When Cd5OSe4 [I-4m2] is calculated with MACE-MPA-0+D3(BJ) (machine-learned potential), the ΔE_f is -0.7 eV/atom.
We ran r2SCAN+SOC on Ge₆PbSi [I4̄] (under biaxial strain of +3% in the (001) plane, other dimensions fixed) and found that its average DOS within approximately ±0.2 eV of the Fermi level is 0.026 states/eV per atom, its energy difference ΔE with respect to the unstrained lattice is 19.05 meV atom⁻¹ and its average in-plane stress (tensile positive) is 3.899 GPa.
When HfMgO₆Sc₂ [R3] is calculated with MVS (remark: doubtful), the CBM effective mass is 2.36 m₀.
We ran LDA on Mg₂Rb₂SnTe₄ [C2/m] (remark: doubtful) and found that its CBM effective mass is 0.40 m₀.
We ran PBEsol+DMFT on Pt₅RhY₂Zr₄ [I4/mmm] and found that its calculated band gap is 0.0 eV.
When AuGaZn₂ [R3m] is calculated with PET-OMAD-S (machine-learned potential), the frequency of the lowest Γ-point optical mode (negative values denote imaginary frequencies) is 79.12 1/cm.
We ran PBEsol0 on cubic perovskite CsO₃Ta and found that its calculated E_g (direct) is 3.695 eV.
We ran optB86b-vdW on Ir2PdGa [P4/mmm] (on the lattice of Ir2NiGa) and found that its calculated band gap is 0.0 eV.
When Ba2Zn4Al2SiGe [Amm2] (-0.75% uniaxial strain along [001]) is calculated with r2SCAN, the longest Ge bond length in the first coordination shell is 2.693 Å and the mean transverse normal strain is 0.262 %.
We ran LDA on ZnAg5 [P4/mmm] (remark: without LO-TO splitting) and found that its maximum zone-center phonon frequency (no LO-TO splitting) is 208 1/cm.
We ran OFR2 on InGaAs2 [P4/nmm] (remark: doubtful) and found that its average DOS within approximately ±0.4 eV of the Fermi level is 0.361 states/eV per atom.
We ran r2SCAN on TaVWRu [P4mm] (-4.5% uniaxial strain along [110]) and found that its mean atomic volume is 15 A^3/atom.
We ran RPA@r2SCAN on WTaSi2 [P-6m2] and found that its ΔE_f is -0.1 eV/atom.
When Ti2IrPtGe2 [P-4m2] is calculated with HSE06 (remark: doubtful: it includes the strain energy of another functional's geometry), the mixing enthalpy with respect to F4̄3m TiPtGe and F4̄3m TiIrGe is -4.112 meV atom⁻¹.
We ran HSE06 on Ag2SeS [Cm] (remark: doubtful: it relaxed to a cell whose proportions differ from the given one's by over 8%) and found that its calculated band gap is 0.0 eV.
When Sn3S4Se2 [C2/m] is calculated with PBEsol+D3(BJ) (remark: doubtful), the hole effective mass m_h* harmonically averaged over directions is 0.482 m₀.
When Ga₄HfV₂ [I4/mmm] is calculated with r2SCAN+SOC, the ΔE_f is -0.4 eV/atom.
We ran r2SCAN on Cu₂GaLaTi [I4̄m2] (same cell size and shape as LaTiIr₂Ga) and found that its average DOS within approximately ±0.2 eV of the Fermi level is 0.858 states/eV per atom, its direction-averaged Drude plasma frequency is 2.426 eV, its unscreened plasma energy in the basal plane is 2.497 eV, its Drude plasma frequency for light polarized along c is 2.277 eV, its (ρλ)_avg over directions is 21.24 10⁻¹⁶ Ω m² and its basal-plane ρλ is 19.93 10⁻¹⁶ Ω m².
When CrHf₄W [P4/mmm] is calculated with SCAN+rVV10 (remark: doubtful: it includes the strain energy of another functional's geometry), the ΔE_f is 0.2 eV/atom.
We ran r2SCAN on C₄Ta₃Zr [Pmmm] and found that its ΔE_f is -0.8 eV/atom.
We ran MACE-MPA-0 (machine-learned potential) on Mg₃Se₃TeZn [Cm] and found that its Voigt–Reuss–Hill shear modulus is 17.27 GPa, its VRH Young's modulus is 45.86 GPa, its max. Γ phonon freq. (computed cell) is 279.7 1/cm, its mixing enthalpy with respect to Cm Zn₄Se₃Te and Cm Mg₄Se₃Te is 8.784 meV atom⁻¹, its Poisson's ratio (Voigt–Reuss–Hill average) is 0.328 and its speed of sound (longitudinal, polycrystalline) is 4.255 km s⁻¹.
We ran r2SCAN on Cd₂Mg₂S₂Te₃Zn [Cm] and found that its ΔE_f is -0.9 eV/atom.
When Ge (Fd-3m) is measured, the thermal conductivity is 63 W/(m K) (300 K, lattice part). When diamond-cubic Ge [Fd-3m] is calculated with PBEsol, the κ_l,avg (300 K) is 51.49 W/(m K) and the direction-averaged lattice contribution to the thermal conductivity at 300 K with every element isotopically pure is 57.17 W/(m K).
We ran PBEsol on Rb2GeF2Cl4 [C2/m] and found that its frequency of the lowest Γ-point optical mode (negative values denote imaginary frequencies) is -31.21 1/cm, its average electronic part of the relative permittivity is 2.578 and its directionally averaged long-wavelength refractive index is 1.605.
We ran r2SCAN+SOC on CdPSb₃Si₂Zn [P1] and found that its mean atomic volume is 26 A^3/atom.
When ScPt6Zn [P4/mmm] is calculated with PET-OMat-S (machine-learned potential), the ΔE_f is -0.7 eV/atom.
We ran AM05 on AlBY [Cmcm] and found that its average DOS within approximately ±0.2 eV of the Fermi level is 0.507 states/eV per atom.
When WReS3Te [P3m1] is calculated with r2SCAN+D3(BJ), the mass per unit volume is 8.539 g cm⁻³, the ⟨d_NN⟩ is 2.452 Å, the cell parameter a is 3.195 Å, the c is 13.06 Å and the W-site bond length averaged over the 6 nearest neighbours is 2.411 Å.
We ran vdW-DF3-opt1 on Ta₃W₂Zr [P4/mmm] (under uniaxial strain of +3% in the [001] direction) and found that its mean atomic volume is 18 A^3/atom.
We ran PBEsol on CuPtSb [F-43m] and found that its incompressibility is 136 GPa.
When TiNi5 [Cmmm] (-3% uniaxial strain along [001]) is calculated with r2SCAN, the average DOS within approximately ±0.2 eV of the Fermi level is 1.020 states/eV per atom, the energy difference ΔE with respect to the unstrained lattice is 4.728 meV atom⁻¹ and the stress along the uniaxial loading direction (positive for tension) is -4.484 GPa.
We ran SevenNet-0 (machine-learned potential) on InN₆ScW₂ [Pm] and found that its frequency of the lowest Γ-point optical mode (negative values denote imaginary frequencies) is 45.08 1/cm.